First-principles data

Q: What does LDA give for InAlS2 (Ima2) (remark: doubtful: it includes the strain energy of another functional's geometry)?
A: The relative energy E_rel (reference: I4/mcm structure) is 74.72 meV per atom.